First-principles data

We ran GGA-PBEsol on Fe6AlGa [Pmmm] (3 + 3 superlattice) and found that its density of states within about 0.4 eV of the Fermi level is 1.016 states/eV per atom, its spin polarisation near the Fermi level is -21.32 % and its largest spin moment on one atom is 2.413 μB.
When BaCoRhAsP [C222, orthorhombic] (periodic 1/1 multilayer) is calculated with OFR2, the density of states within about 0.4 eV of the Fermi level is 0.780 states/eV per atom.
When KNaNbCl2Br4 [C2/m, monoclinic] (periodic 2/2 multilayer) is calculated with MVS, the density of states within about 0.4 eV of the Fermi level is 0.812 states/eV per atom.
We ran HSE on fluorite-type CuAl2 [Fm-3m, cubic] and found that its density of states within about 0.4 eV of the Fermi level is 0.238 states/eV per atom.
We ran r2SCAN+rVV10 on SrLaCo [Cmcm, orthorhombic] and found that its density of states within about 0.4 eV of the Fermi level is 1.208 states/eV per atom.
We ran GGA-PBEsol on PdPtIn3Ga [Pma2, orthorhombic] (periodic 2/2 multilayer) (remark: doubtful) and found that its density of states within about 0.4 eV of the Fermi level is 0.377 states/eV per atom.
We ran TM on Sc3TiNiPt [Pmma, orthorhombic] (periodic 2/2 multilayer) and found that its density of states within about 0.4 eV of the Fermi level is 0.934 states/eV per atom.
When Fe3CoAl2In2 [P4mm] (2 + 2 superlattice) is calculated with TM, the density of states within about 0.4 eV of the Fermi level is 0.862 states/eV per atom, the spin polarisation near the Fermi level is -49.15 % and the largest spin moment on one atom is 2.412 μB.
When Lu2SbAs [R-3m, rhombohedral] is calculated with SOGGA11, the density of states within about 0.4 eV of the Fermi level is 0.152 states/eV per atom.
When TaVPd [P4mm, tetragonal] (periodic 1/1 multilayer) is calculated with AM05, the density of states within about 0.4 eV of the Fermi level is 0.940 states/eV per atom.
We ran optB88-vdW on cubic BaNbO3 and found that its density of states within about 0.4 eV of the Fermi level is 0.261 states/eV per atom.
When Fe2Co2PtNi [P6mm, hexagonal] (periodic 1/1 multilayer) is calculated with GGA-PBEsol, the density of states within about 0.4 eV of the Fermi level is 1.091 states/eV per atom, the spin polarisation near the Fermi level is -25.88 %, the largest spin moment on one atom is 2.305 μB and the orbital moment of the most magnetic element is 0.041 μB.
When YZrCo2Al [Imm2, orthorhombic] is calculated with r²SCAN, the density of states within about 0.4 eV of the Fermi level is 0.897 states/eV per atom.
We ran GGA-PBEsol on Pd2AlCu [Pmma, orthorhombic] (periodic 2/2 multilayer) and found that its density of states within about 0.4 eV of the Fermi level is 0.273 states/eV per atom, its shear modulus (Hill average) is 65.30 GPa, its Young's modulus (Hill average) is 174.7 GPa, its Poisson's ratio (Hill average) is 0.338, its longitudinal speed of sound in a polycrystal is 5.333 km/s and its transverse speed of sound in a polycrystal is 2.640 km/s.
When LaNiSnN [P4/nmm] is calculated with LDA, the density of states within about 0.4 eV of the Fermi level is 0.425 states/eV per atom.
When YRuPd [Imma] is calculated with PBEsol+SOC, the density of states within about 0.4 eV of the Fermi level is 0.714 states/eV per atom.
When TaNbN2 [Pbcm, orthorhombic] (periodic 2/2 multilayer) is calculated with rev-vdW-DF2, the density of states within about 0.4 eV of the Fermi level is 0.196 states/eV per atom.
When HfNb2 [Cmcm, orthorhombic] is calculated with HSE, the density of states within about 0.4 eV of the Fermi level is 0.999 states/eV per atom.
We ran GGA-PBEsol on NbC [P-6m2] and found that its density of states within about 0.4 eV of the Fermi level is 0.748 states/eV per atom.
We ran LDA on Ti2Au [I4/mmm] and found that its density of states within about 0.4 eV of the Fermi level is 0.820 states/eV per atom.
When Zr2InGa [Cmmm, orthorhombic] is calculated with AM05, the density of states within about 0.4 eV of the Fermi level is 0.675 states/eV per atom.
We ran r²SCAN on Hf3GeN [Cmcm, orthorhombic] and found that its density of states within about 0.4 eV of the Fermi level is 0.382 states/eV per atom.
We ran vdW-DF-cx on Mn4BC [P4/mcc, tetragonal] (periodic 1/1 multilayer) and found that its density of states within about 0.4 eV of the Fermi level is 1.103 states/eV per atom.
When CoNiSi2 [P21] is calculated with LDA, the density of states within about 0.4 eV of the Fermi level is 0.358 states/eV per atom.